formula, space group, case, functional, remark, result
NbRhCoGa, #216, "(110)-oriented surface, t_film = 10.7 Å", BEEF-vdW, -, net moment 0.2 μB/atom
K3TiNb2O9, #164, "neutral O interstitial, 30-atom host supercell, chemical potentials taken from the elemental phases", MACE-MPA-0 (machine-learned potential), -, defect formation energy 0.9 eV
Ti4MoN4, #87, "(100)-oriented surface, t_film = 6.6 Å", HSE06, -, density of states within about 0.2 eV of the Fermi level 0.351 states/eV per atom
In3Ga5As8, #42, "Ge at the As position (next to 4 Ga), substituted fraction x = 1/16", SOGGA, doubtful: it includes the strain energy of another functional's geometry, substitution energy 1.0 eV
Sc2Te5S, #8, -, LDA, doubtful, density of states within about 0.4 eV of the Fermi level 0.311 states/eV per atom
Cu2Al3, P-3m1, "Sc substituting for Cu, 1 in 18", vdW-DF2, doubtful: it includes the strain energy of another functional's geometry, substitution energy 0.8 eV
Ir2Rh7, #162, -, PBEsol, -, density of states within about 0.2 eV of the Fermi level 1.194 states/eV per atom; shear modulus (Hill average) 190.1 GPa; Young's modulus (Hill average) 475.2 GPa; elastic constant C11 595.3 GPa; elastic constant C12 189.9 GPa; elastic constant C13 163.8 GPa
BaAlP2O8, #164, "neutral O vacancy (4-fold site), 36 atoms/cell", r2SCAN, -, mean outward shift of the defect site's first shell of neighbours 0.510 Å; largest shift of a host atom 0.510 Å
BaAuGe, #194, "Rb at the Ba position, 12.5% Rb substitution", HSE06, -, density of states within about 0.4 eV of the Fermi level 0.558 states/eV per atom
Zr6IrSb2, #157, "neutral Zr vacancy (13-fold site), 27-atom host supercell, chemical potentials taken from the elemental phases", r2SCAN, -, defect formation energy 2.8 eV
USb2O6, C2/m, "sheet, 2 layers", r²SCAN+D4, -, ionization energy 6.2 eV
Li2Ba2ZrS5, #12, "Pt at the Li position, substituted fraction x = 1/6", HSE06, doubtful, calculated widest gap near the Fermi level 1.002 eV
Ga5AlN6, #6, "neutral Ga vacancy (site 1 of 5), 24-atom host supercell, chemical potentials taken from the elemental phases", MACE-MPA-0 (machine-learned potential), -, defect formation energy 7.3 eV
Ti4NbCN4, #139, "(001)-oriented surface, t_film = 10.6 Å", r2SCAN, -, surface energy 1.6 J/m2
NiPt, #156, "(11-20)-oriented surface, t_film = 5.3 Å", PBEsol, -, density of states within about 0.2 eV of the Fermi level 1.915 states/eV per atom; spin polarisation near the Fermi level -59.11 %; largest spin moment on one atom 0.929 μB
PtSi3P2, #1, -, r2SCAN, -, lattice constant a 8.398 Å; lattice constant b 9.198 Å; lattice constant c 9.583 Å
V4Cr5, #139, "(110)-oriented surface, t_film = 6.1 Å", HISS, doubtful: it includes the strain energy of another functional's geometry, surface energy 3.4 J/m2
MgCd4S3Se2, #160, -, HSE06, -, lattice constant a 4.202 Å; lattice constant c 51.54 Å; density 4.601 g/cm³; mean distance to the nearest neighbour 2.549 Å; shortest distance between two atoms 2.447 Å
BaNi2Cu3, #63, "Pd at the Ni position, substituted fraction x = 1/8", PBEsol, -, substitution energy -0.5 eV
CsRbLa2O4, P-6m2, "(11-20) surface, 7.4 Å film", HSEsol, -, ionization energy 3.5 eV
ScCrO4, #141, "Mn at the Cr position, substituted fraction x = 1/6", PBEsol, -, density of states within about 0.4 eV of the Fermi level 0.390 states/eV per atom; spin polarisation near the Fermi level 85.23 %; net spin moment of the cell 6.886 μB; largest spin moment on one atom 1.605 μB
CaSn2Te3, P-3m1, "(10-10) surface, 7.7 Å film", HSE06, -, surface energy 0.4 J/m2
KAuBr3, -, "(100) film, about 11 Å thick (on the ordered crystal's own axes), with I for the outermost Br", MS0, -, electron affinity 4.8 eV
CdHgSSe, Cm, "neutral Cd-on-Hg antisite (next to 3 S and 1 Se), 32-atom cell, from the pure elements", TM, doubtful: it includes the strain energy of another functional's geometry, defect formation energy -0.9 eV